Computed values

A Ga atom (bonded to 4 O; 3.60 Å from the defect) at an O vacancy (charge +2; the missing O was bonded to 2 In and 1 Zn; nearest metals In at 2.0 Å, In at 2.1 Å, Zn at 2.8 Å, Zn at 3.5 Å and Ga at 3.6 Å) in amorphous InGaZnO4 was studied in LAK on r2SCAN geometries (remark: such values missed their lab check; a learned potential made the glass; includes a lasting rearrangement of the glass; the sign means little, as η is near 1), where its nuclear quadrupole coupling constant C_Q of ⁷¹Ga equals 14.2 MHz.